formula  symmetry  case  theory  remark  result
added Li atom in a-HfO2  -  q = +1 e, averaged over the simulation cells  r²SCAN  a learned potential made the glass  Q_Bader(Li) at the saddle point of the migration path 0.89 e; N↑ − N↓ at the saddle point of migration 0.0 μ_B; nearest-neighbor distance of Li at the transition state of migration 1.84 Å; E_strain of the glass (transition state of migration) 1.29 eV
Ta  #229  interstitial lithium (Li_i) diffusion  r²SCAN  -  Bader charge of Li in the lowest-energy configuration 0.75 e; Li magnetic moment in the lowest-energy configuration 0 μ_B; ground-state relaxation volume 13.6 Å3; nearest lithium-tantalum separation in the lowest-energy state 2.12 Å
NbSi2  P6222  Li migration by the interstitial mechanism  r²SCAN  -  Bader charge of Li in the lowest-energy configuration 0.75 e; Li magnetic moment in the lowest-energy configuration 0 μ_B; ground-state relaxation volume 9.7 Å3; nearest lithium-silicon separation in the lowest-energy state 2.09 Å; nearest lithium-niobium separation in the lowest-energy state 2.63 Å
beta-Ga2O3  -  nearest-neighbor Ca_Ga–Li_Ga pair, charge -1, on the Ga site with 4 O at 1.84 to 1.87 Å and the Ga site with 6 O at 1.94 to 2.07 Å, atom: Li with 4 O at 1.79 to 1.92 Å, part of the defect  r²SCAN  -  ground-state q_Bader(Li) 0.84 e